First-principles data

According to r2SCAN+U, Ca2MgV4Si8O22F2 (space group #12) has a net magnetization of 0.00 μ_B/atom.

At the DFT-HSE06 level, CaAlBO4 (space group #82) shows a computed band-gap energy of 6.96 eV.

At the DFT-r2SCAN level, GaVO4 (space group P-1) shows a net magnetization of 0.00 μ_B/atom.

According to the study of doping limits (r2SCAN, against HSE06's band edges), LiAgZnGeO4 (space group #7) has a p-type Fermi level limit above E_v of 0.91 eV, an n-type doping limit (E_CBM − E_F) of 0.75 eV and a lesser of the p-type doping limit above E_V and the n-type doping limit below E_C of 0.75 eV.